Calculated properties

wurtzite AlN, O$_\text{N}$-O$_\text{N}$, charge -1, spin 1/2, about C1 symmetry, nucleus: Al with 1 O at 1.91 Å and 3 N at 1.93 to 1.98 Å, with the most spin
functional: DD-PBE0 on HSE06 geometries
remark: this charge is never the stable one; the isotropic part lacks core polarization
isotropic hyperfine parameter a for ²⁷Al: 208 MHz
²⁷Al anisotropic hyperfine constant b (A∥ = a + 2b): 15.1 MHz

corundum (Al$_{2}$O$_{3}$), C$_\text{O}$-Ca$_\text{Al}$, charge 0, spin 1/2, about C1 symmetry, nucleus: Al with 5 O at 1.77 to 2.20 Å and 1 C at 1.94 Å, 1.94 Å from the atom with the most spin
functional: PBEsol on HSE06 geometries
remark: this charge is never the stable one; the isotropic part lacks core polarization
isotropic hyperfine parameter a for ²⁷Al: 95.2 MHz
²⁷Al anisotropic hyperfine constant b (A∥ = a + 2b): 8.99 MHz